Computed values

Calculations on a near-interface V_O–S defect in the m-HfO2(001)/a-SiO2 stack (distance to interface 1 = 0.7 Å, in m-HfO2) with HSE06 (remark: one site in one model; this method missed its lab check) yield an isotropic hyperfine coupling constant A_iso of the 33S nucleus with the most spin density, charge state +1 of 44.5 MHz.